First-principles data

CHGNet 0.3.0 (machine-learned potential) predicts that Fe7Pd [Cmmm] (+1% uniaxial strain along [100]) has an atomic volume of 12 A^3/atom.

B3LYP predicts that monoclinic Ga4ScYN6 [Cm, monoclinic] (biaxial ε∥ = +1.6%, (100) plane) has a calculated band gap Eg of 4.2 eV.